{"formula": "Sc2Ni2Si", "sg": "Immm", "xc": "HSE12s", "density of states within about 0.2 eV of the Fermi level [states/eV per atom]": 0.483, "shear modulus (Hill average) [GPa]": 45.29, "Young's modulus (Hill average) [GPa]": 121.9, "Poisson's ratio (Hill average)": 0.346, "longitudinal speed of sound in a polycrystal [km/s]": 6.105, "transverse speed of sound in a polycrystal [km/s]": 2.966}
{"formula": "potassium ruthenium fluoride (KRuF6)", "sg": "P312", "xc": "DFT-HSE06", "largest spin moment on one atom [μB]": 1.900}